Computed values

Within LAK on r²SCAN geometries, an In atom (bonded to 5 O; to 6 O without the defect; 2.07 Å from the defect) at an O vacancy (charge 0; the missing O was bonded to 2 In and 2 Zn; nearest metals In at 1.7 Å, Zn at 1.9 Å, In at 2.1 Å, Zn at 2.1 Å and Ga at 3.4 Å) in low-density a-InGaZnO4 (ρ = 5.24 g/cm³) (remark: such values missed their lab check, which had only other elements; a learned potential made the glass) is found to have a quadrupole coupling C_Q of ¹¹⁵In of -196 MHz.